DFT results

compound & space group & functional & result \\
\hline
ZrSb & Cmcm & DFT (r2SCAN) & spin polarisation of the current, negative for the minority spin 4 %; lowest plasma frequency of any direction 1.91 eV; highest plasma frequency of any direction 2.09 eV; resistivity times mean free path 32.1 10⁻¹⁶ Ω m²; resistivity times mean free path, along the best axis 30.3 10⁻¹⁶ Ω m²; resistivity times mean free path, along the worst axis 35.3 10⁻¹⁶ Ω m² \\
C3 Cr1 Nb1 Sc2 & Cmcm & r2SCAN+rVV10 & spin polarisation of the current, negative for the minority spin 0.0 %; root-mean-square Fermi velocity 3.03 10⁵ m/s; lowest plasma frequency of any direction 2.28 eV; resistivity times mean free path 24.8 10⁻¹⁶ Ω m²; resistivity times mean free path, along the best axis 18.4 10⁻¹⁶ Ω m²; resistivity times mean free path, along the worst axis 35.2 10⁻¹⁶ Ω m² \\
B1 Be1 Ce1 & P$\bar{6}$2m & DFT (r2SCAN) & spin polarisation of the current, negative for the minority spin 0.0 % \\
YNiAsO & P4/nmm & DFT (r2SCAN) & spin polarisation of the current, negative for the minority spin 0.0 %; lowest plasma frequency of any direction 0.56 eV; highest plasma frequency of any direction 5.00 eV; resistivity times mean free path 15.4 10⁻¹⁶ Ω m²; resistivity times mean free path, along the best axis 10.3 10⁻¹⁶ Ω m²; resistivity times mean free path, along the worst axis 799.0 10⁻¹⁶ Ω m² \\
TiP-type ZrAs & P6$_3$/mmc & r2SCAN+rVV10 & spin polarisation of the current, negative for the minority spin 0.0 %; root-mean-square Fermi velocity 4.49 10⁵ m/s; lowest plasma frequency of any direction 2.36 eV; resistivity times mean free path 27.3 10⁻¹⁶ Ω m²; resistivity times mean free path, along the best axis 23.8 10⁻¹⁶ Ω m²; resistivity times mean free path, along the worst axis 38.2 10⁻¹⁶ Ω m² \\
Cd1 In4 Lu2 Sn1 & I4/mmm & r2SCAN+rVV10 & spin polarisation of the current, negative for the minority spin 0.0 % \\
D022-TiGa$_3$ & - & r2SCAN+rVV10 & spin polarisation of the current, negative for the minority spin 0.0 %; root-mean-square Fermi velocity 6.53 10⁵ m/s; lowest plasma frequency of any direction 4.52 eV; resistivity times mean free path 14.2 10⁻¹⁶ Ω m²; resistivity times mean free path, along the best axis 13.9 10⁻¹⁶ Ω m²; resistivity times mean free path, along the worst axis 15.0 10⁻¹⁶ Ω m² \\
Ca1 Ni2 Si1 & Pnma & DFT (r2SCAN) & spin polarisation of the current, negative for the minority spin 0.0 %; lowest plasma frequency of any direction 2.38 eV; highest plasma frequency of any direction 3.71 eV; resistivity times mean free path 18.9 10⁻¹⁶ Ω m²; resistivity times mean free path, along the best axis 12.5 10⁻¹⁶ Ω m²; resistivity times mean free path, along the worst axis 27.4 10⁻¹⁶ Ω m² \\
B1 I5 Sc4 & C2/m & r2SCAN+rVV10 & spin polarisation of the current, negative for the minority spin 0.0 %; root-mean-square Fermi velocity 2.55 10⁵ m/s; lowest plasma frequency of any direction 0.36 eV; resistivity times mean free path 46.1 10⁻¹⁶ Ω m²; resistivity times mean free path, along the best axis 18.8 10⁻¹⁶ Ω m²; resistivity times mean free path, along the worst axis 833.8 10⁻¹⁶ Ω m² \\
Ba1 Ge1 Ni2 & Pmmn & DFT (r2SCAN) & spin polarisation of the current, negative for the minority spin 0.0 %; lowest plasma frequency of any direction 1.41 eV; highest plasma frequency of any direction 4.11 eV; resistivity times mean free path 21.5 10⁻¹⁶ Ω m²; resistivity times mean free path, along the best axis 14.6 10⁻¹⁶ Ω m²; resistivity times mean free path, along the worst axis 86.9 10⁻¹⁶ Ω m² \\
ordered CuSe$_{0.75}$S$_{0.25}$ & P$\bar{4}$3m & DFT (r2SCAN) & spin polarisation of the current, negative for the minority spin 0.0 % \\
Ba1 Pt1 Si1 & P2$_1$3 & DFT (r2SCAN) & spin polarisation of the current, negative for the minority spin 0.0 %; lowest plasma frequency of any direction 2.48 eV; highest plasma frequency of any direction 2.48 eV; resistivity times mean free path 42.7 10⁻¹⁶ Ω m²; resistivity times mean free path, along the best axis 42.7 10⁻¹⁶ Ω m²; resistivity times mean free path, along the worst axis 42.7 10⁻¹⁶ Ω m² \\
Pt2 Rh1 Sr3 & P6$_3$/mcm & r2SCAN+rVV10 & spin polarisation of the current, negative for the minority spin -13 %; root-mean-square Fermi velocity 6.98 10⁵ m/s; lowest plasma frequency of any direction 1.99 eV; resistivity times mean free path 28.9 10⁻¹⁶ Ω m²; resistivity times mean free path, along the best axis 13.9 10⁻¹⁶ Ω m²; resistivity times mean free path, along the worst axis 63.1 10⁻¹⁶ Ω m² \\
Ca3 Ge3 Sr2 & I4cm & DFT (r2SCAN) & spin polarisation of the current, negative for the minority spin 0.0 %; lowest plasma frequency of any direction 0.45 eV; highest plasma frequency of any direction 0.48 eV; resistivity times mean free path 522.0 10⁻¹⁶ Ω m²; resistivity times mean free path, along the best axis 496.1 10⁻¹⁶ Ω m²; resistivity times mean free path, along the worst axis 536.0 10⁻¹⁶ Ω m² \\
Ba3 Bi2 Pd2 S1 & R$\bar{3}$m & DFT (r2SCAN) & spin polarisation of the current, negative for the minority spin 0.0 %; lowest plasma frequency of any direction 0.07 eV; highest plasma frequency of any direction 4.19 eV; resistivity times mean free path 27.6 10⁻¹⁶ Ω m²; resistivity times mean free path, along the best axis 18.4 10⁻¹⁶ Ω m²; root-mean-square Fermi velocity 5.32 10⁵ m/s \\
Ca7 In2 N2 Tl1 & Cmmm & r2SCAN+rVV10 & spin polarisation of the current, negative for the minority spin 0.0 %; root-mean-square Fermi velocity 4.67 10⁵ m/s; lowest plasma frequency of any direction 2.23 eV; resistivity times mean free path 22.9 10⁻¹⁶ Ω m²; resistivity times mean free path, along the best axis 14.3 10⁻¹⁶ Ω m²; resistivity times mean free path, along the worst axis 45.8 10⁻¹⁶ Ω m² \\
CaCu2 & Imma & DFT (r2SCAN) & spin polarisation of the current, negative for the minority spin 0.0 %; lowest plasma frequency of any direction 4.58 eV; highest plasma frequency of any direction 5.62 eV; resistivity times mean free path 14.1 10⁻¹⁶ Ω m²; resistivity times mean free path, along the best axis 11.4 10⁻¹⁶ Ω m²; resistivity times mean free path, along the worst axis 17.5 10⁻¹⁶ Ω m² \\
Be2 Cu1 Ir1 & Fm$\bar{3}$m & DFT (r2SCAN) & spin polarisation of the current, negative for the minority spin 0.0 %; lowest plasma frequency of any direction 7.72 eV; highest plasma frequency of any direction 7.72 eV; resistivity times mean free path 8.0 10⁻¹⁶ Ω m²; resistivity times mean free path, along the best axis 8.0 10⁻¹⁶ Ω m²; resistivity times mean free path, along the worst axis 8.0 10⁻¹⁶ Ω m² \\
Cu1 O9 W3 & P4/mmm & DFT (r2SCAN) & spin polarisation of the current, negative for the minority spin 8 %; lowest plasma frequency of any direction 3.88 eV; highest plasma frequency of any direction 4.20 eV; resistivity times mean free path 19.7 10⁻¹⁶ Ω m²; resistivity times mean free path, along the best axis 18.9 10⁻¹⁶ Ω m²; resistivity times mean free path, along the worst axis 21.4 10⁻¹⁶ Ω m² \\
Al5 Mo1 & R$\bar{3}$c & DFT (r2SCAN) & spin polarisation of the current, negative for the minority spin 0.0 %; lowest plasma frequency of any direction 3.83 eV; highest plasma frequency of any direction 4.11 eV; resistivity times mean free path 21.6 10⁻¹⁶ Ω m²; resistivity times mean free path, along the best axis 19.9 10⁻¹⁶ Ω m²; resistivity times mean free path, along the worst axis 22.6 10⁻¹⁶ Ω m² \\
B2 Lu1 Rh3 & P6/mmm & DFT (PBEsol) & spin polarisation of the current, negative for the minority spin 0.0 %; ratio of the highest to the middle plasma frequency 2.8 \\
ThRu2Si2 & I4/mmm & DFT (r2SCAN) & spin polarisation of the current, negative for the minority spin 0.0 % \\
Ti3Ni16Ru4P6 & I4mm & DFT (r2SCAN) & spin polarisation of the current, negative for the minority spin 0.0 %; lowest plasma frequency of any direction 1.17 eV; highest plasma frequency of any direction 1.47 eV; resistivity times mean free path 32.6 10⁻¹⁶ Ω m²; resistivity times mean free path, along the best axis 29.2 10⁻¹⁶ Ω m²; resistivity times mean free path, along the worst axis 42.5 10⁻¹⁶ Ω m² \\
CuTe2 & P-3m1 & r2SCAN+rVV10 & spin polarisation of the current, negative for the minority spin 0.0 %; root-mean-square Fermi velocity 10.19 10⁵ m/s; lowest plasma frequency of any direction 6.93 eV; resistivity times mean free path 9.3 10⁻¹⁶ Ω m²; resistivity times mean free path, along the best axis 7.7 10⁻¹⁶ Ω m²; resistivity times mean free path, along the worst axis 10.4 10⁻¹⁶ Ω m² \\
Br1 Na3 & P4/nmm & r2SCAN+rVV10 & spin polarisation of the current, negative for the minority spin 0.0 %; root-mean-square Fermi velocity 7.47 10⁵ m/s; lowest plasma frequency of any direction 0.58 eV; resistivity times mean free path 31.5 10⁻¹⁶ Ω m²; resistivity times mean free path, along the best axis 21.3 10⁻¹⁶ Ω m²; resistivity times mean free path, along the worst axis 691.0 10⁻¹⁶ Ω m² \\
Mn1 Mo1 Rh2 & I4/mmm & DFT (r2SCAN) & spin polarisation of the current, negative for the minority spin 0.0 %; lowest plasma frequency of any direction 3.86 eV; highest plasma frequency of any direction 4.83 eV; resistivity times mean free path 9.8 10⁻¹⁶ Ω m²; resistivity times mean free path, along the best axis 8.9 10⁻¹⁶ Ω m²; resistivity times mean free path, along the worst axis 12.7 10⁻¹⁶ Ω m² \\
Ba1 Ni2 P2 & I4/mmm & DFT (r2SCAN) & spin polarisation of the current, negative for the minority spin 0.0 %; lowest plasma frequency of any direction 3.07 eV; highest plasma frequency of any direction 5.67 eV; resistivity times mean free path 10.7 10⁻¹⁶ Ω m²; resistivity times mean free path, along the best axis 8.2 10⁻¹⁶ Ω m²; resistivity times mean free path, along the worst axis 27.1 10⁻¹⁶ Ω m² \\
H1 I6 Zr2 & Amm2 & DFT (r2SCAN) & spin polarisation of the current, negative for the minority spin 0.0 %; lowest plasma frequency of any direction 0.15 eV; highest plasma frequency in r2SCAN 2.77 eV; resistivity times mean free path 91.2 10⁻¹⁶ Ω m²; resistivity times mean free path, along the best axis 30.7 10⁻¹⁶ Ω m²; root-mean-square Fermi velocity 4.78 10⁵ m/s \\
PaRuSn & F-43m & DFT (r2SCAN) & spin polarisation of the current, negative for the minority spin -37 %; lowest plasma frequency of any direction 2.97 eV; highest plasma frequency of any direction 2.97 eV; resistivity times mean free path 12.9 10⁻¹⁶ Ω m²; resistivity times mean free path, along the best axis 12.9 10⁻¹⁶ Ω m²; resistivity times mean free path, along the worst axis 12.9 10⁻¹⁶ Ω m² \\
Sc3Cd4 & R-3 & DFT (r2SCAN) & spin polarisation of the current, negative for the minority spin 0.0 %; lowest plasma frequency of any direction 3.10 eV; highest plasma frequency of any direction 3.13 eV; resistivity times mean free path 17.8 10⁻¹⁶ Ω m²; resistivity times mean free path, along the best axis 17.7 10⁻¹⁶ Ω m²; resistivity times mean free path, along the worst axis 17.9 10⁻¹⁶ Ω m² \\
P3 Sn1 & R$\bar{3}$m & DFT (r2SCAN) & spin polarisation of the current, negative for the minority spin 0.0 %; lowest plasma frequency of any direction 3.19 eV; highest plasma frequency of any direction 4.50 eV; resistivity times mean free path 27.3 10⁻¹⁶ Ω m²; resistivity times mean free path, along the best axis 19.6 10⁻¹⁶ Ω m²; resistivity times mean free path, along the worst axis 34.0 10⁻¹⁶ Ω m² \\
B8 Cl2 Nb5 & P$\bar{3}$m1 & r2SCAN+rVV10 & spin polarisation of the current, negative for the minority spin 0.0 %; root-mean-square Fermi velocity 5.80 10⁵ m/s; lowest plasma frequency of any direction 1.53 eV; resistivity times mean free path 11.9 10⁻¹⁶ Ω m²; resistivity times mean free path, along the best axis 8.3 10⁻¹⁶ Ω m²; resistivity times mean free path, along the worst axis 82.7 10⁻¹⁶ Ω m² \\